Calculated properties

Calculations on a nickel-for-titanium substitution in titanium disilicide (No. 70) (lattice parameters ordered a < b < c) with RPBE + defect scattering theory (remark: not checked against measurements) yield a residual resistivity in the dilute limit (averaged over directions) of 40.3 μΩ cm per at.%.
With PBEsol + defect scattering theory, we obtain for nitrogen displaced off-center from the aluminum lattice site in intermetallic OsAl (No. 221) (remark: not checked against measurements; may not be converged with the cell's size; spin-orbit coupling would change it) a residual resistivity in the dilute limit of 5.45 μΩ cm per at.%.
With PBEsol + defect scattering theory, we obtain for an interstitial boron atom in molybdenum disilicide (No. 139) (remark: not checked against measurements; only the initial slope, as a whole at.% may add far less; may not be converged with the cell's size) a residual resistivity in the dilute limit (averaged over directions) of 89.1 μΩ cm per at.%.
Calculations on Zn on Co's site in CoSi (P213) with LAK + defect scattering theory (remark: not checked against measurements; only the initial slope, as a whole at.% may add far less; may not be converged with the cell's size) yield a residual resistivity in the dilute limit of 887 μΩ cm per at.%.
With r²SCAN + defect scattering theory, we obtain for a rhodium substitutional in tungsten (No. 229) a residual resistivity in the dilute limit of 9.50 μΩ cm per at.%.
With RPBE + defect scattering theory, we obtain for a copper-for-aluminum substitution in intermetallic Ni2Al3 (No. 164) (Al 1a site) (remark: not checked against measurements) a residual resistivity in the dilute limit (averaged over directions) of 5.89 μΩ cm per at.%.
Calculations on an interstitial oxygen atom in intermetallic Al2Sc (No. 227) with RPBE + defect scattering theory (remark: not checked against measurements) yield a residual resistivity in the dilute limit of 25.3 μΩ cm per at.%.
With PBEsol + defect scattering theory, we obtain for a manganese substitutional in niobium (No. 229) (remark: it's magnetic in only some functionals) a residual resistivity in the dilute limit of 1.21 μΩ cm per at.%.
With LAK + defect scattering theory, we obtain for Cu vacancy in CuAl (C2/m) (the 2a Cu site, cell with β = 125°) (remark: not checked against measurements) a residual resistivity in the dilute limit (averaged over directions) of 3.66 μΩ cm per at.%.
Calculations on hydrogen displaced off-center from the silicon lattice site in zirconium disilicide (No. 63) (Si 4c site with nearest-neighbor Si at 2.60 Å) with r²SCAN + defect scattering theory (remark: not checked against measurements) yield a residual resistivity in the dilute limit (averaged over directions) of 25.8 μΩ cm per at.%, a residual resistivity in the dilute limit (along a) of 10.9 μΩ cm per at.%, a residual resistivity in the dilute limit (along b) of 57.9 μΩ cm per at.% and a residual resistivity in the dilute limit (along c) of 8.59 μΩ cm per at.%.
Calculations on an aluminum antisite on the ruthenium site in ruthenium aluminide (No. 221) with r²SCAN + defect scattering theory (remark: not checked against measurements) yield a residual resistivity in the dilute limit of 7.15 μΩ cm per at.%.
Calculations on an interstitial carbon atom in tantalum trialuminide (No. 139) (D0_22 structure) with RPBE + defect scattering theory (remark: not checked against measurements; only the initial slope, as a whole at.% may add far less; may not be converged with the cell's size; spin-orbit coupling would change it) yield a residual resistivity in the dilute limit (averaged over directions) of 73.1 μΩ cm per at.%.
Calculations on a gallium-for-silicon substitution in cobalt disilicide (No. 225) with RPBE + defect scattering theory (remark: not checked against measurements) yield a residual resistivity in the dilute limit of 1.42 μΩ cm per at.%.
Calculations on a silicon-for-aluminum substitution in niobium trialuminide (No. 139) (D0_22-ordered, aluminum site at Wyckoff 2b) with r²SCAN + defect scattering theory (remark: not checked against measurements; only the initial slope, as a whole at.% may add far less; may not be converged with the cell's size) yield a residual resistivity in the dilute limit (averaged over directions) of 14.3 μΩ cm per at.%, a residual resistivity in the dilute limit (along a) of 15.1 μΩ cm per at.% and a residual resistivity in the dilute limit (along c) of 12.7 μΩ cm per at.%.
With RPBE + defect scattering theory, we obtain for fluorine displaced off-center from the aluminum lattice site in intermetallic Ru2Al3 (No. 139) (Al 2a site) (remark: not checked against measurements) a residual resistivity in the dilute limit (averaged over directions) of 67.7 μΩ cm per at.%.
Calculations on off-center O on Al's site in Re2Al (I4/mmm) with PBEsol + defect scattering theory (remark: not checked against measurements) yield a residual resistivity in the dilute limit (averaged over directions) of 24.6 μΩ cm per at.%.